We ran LC-ωPBE-D3(BJ)/SMD//B3LYP-D4 on oxidative attack by peroxyacetic acid on the Si–H bond of Si(OH)₃-H in aqueous medium (1 M etchant, +3 explicit H2O, multi-step oxidation) (remark: this method missed its lab check; the change with temperature is unreliable) and found that its log10 k (Eyring, per bond, k in s⁻¹, 80 °C, 1 M etchant) is -6.6.
When HF-induced Si–O scission of Si(NHSiH₃)₂(OH)-OSiH₃ (SiON cluster model) in water (associative pathway, 3 additional explicit waters, etchant concentration 1 mol/L) is calculated with r2SCAN-D4/SMD//B3LYP-D4 (remark: this method missed its lab check; the change with temperature is unreliable), the log10 k (Eyring, per bond, k in s⁻¹, 80 °C, 1 M etchant) is 4.4.
When the combined attack of H₃PO₄ and H₃O⁺ on a Si(OSiH₃)₂(OH)-OSiH₃ cluster representing SiO₂ with Si–O bond rupture in aqueous medium (reactants plus 3 explicit H2O, preformed etchant complex conc. 1 M, associative mechanism) is calculated with r2SCAN-D4/SMD//B3LYP-D4 (remark: this method missed its lab check; the change with temperature is unreliable), the log10 of the per-bond transition state theory rate in s⁻¹ at 80 °C with 1 M preformed etchant complex is 1.5 and the log10 of the per-bond transition state theory rate in s⁻¹ at 160 °C with 1 M preformed etchant complex is 1.5.
When the aqueous cleavage of the Si-O bond of Si(OH)3-OCH3 (a cluster model of deposited SiO2) by OH⁻ (associative pathway, 3 additional explicit waters, etchant concentration 1 mol/L) is calculated with LC-ωPBE-D3(BJ)/SMD//B3LYP-D4 (remark: this method missed its lab check; the change with temperature is unreliable), the log10 k (Eyring, per bond, k in s⁻¹, 80 °C, 1 M etchant) is 4.2.
We ran PBE0-D3(BJ)/SMD//B3LYP-D4 on Cl⁻-mediated splitting of Sn(OH)₃-OSn(OH)₃ (SnO₂ model cluster) at its Sn–O bond under aqueous conditions (1 M etchant, 3 more waters treated explicitly, bond from the metal to the incoming group forms first) (remark: this method missed its lab check; the change with temperature is unreliable; the metal has fewer neighbors than in many solids, so may react far more easily than its film; the metal may hold too few waters; ωB97M-V's barriers on metals are below measured ones; forms with a further bridge, which can be much lower, were left out) and found that its log10 k (Eyring, per bond, k in s⁻¹, 80 °C, 1 M etchant) is 6.7.
When the aqueous cleavage of the Si-N bond of Si(NHSiH3)3-NH2 (a cluster model of silicon nitride) by HF with H3O⁺ (3 further explicit waters, etchant at 1 mol/L, its parts already together, associative path) is calculated with ωB97M-V/C-PCM//B3LYP-D4 (remark: this method missed its lab check; the change with temperature is unreliable; ωB97M-V's Si-N barriers are far below those from measured etch rates), the log10 of the per-bond transition state theory rate in s⁻¹ at 80 °C with 1 M preformed etchant complex is 7.7.
When Si-Si bond cleavage in Si(OH)₃-SiH₃ (a cluster model of silicon) by HF in aqueous solution (1 further explicit water, etchant at 1 mol/L, associative path) is calculated with DLPNO-CCSD(T)/CBS//B3LYP-D4 plus ωB97M-V/SMD solvation (remark: this method missed its lab check; the change with temperature is unreliable), the log10 k (Eyring, per bond, k in s⁻¹, 80 °C, 1 M etchant) is -4.0.
When the combined attack of HF and H₃O⁺ on a Si(OH)F₂-OSiH₃ cluster representing SiO₂ with Si–O bond rupture in aqueous medium (reactants plus 3 explicit H2O, preformed etchant complex conc. 1 M, associative mechanism) is calculated with PBE0-D3(BJ)/SMD//B3LYP-D4 (remark: this method missed its lab check; the change with temperature is unreliable), the log10 of the per-bond transition state theory rate in s⁻¹ at 80 °C with 1 M preformed etchant complex is 3.6.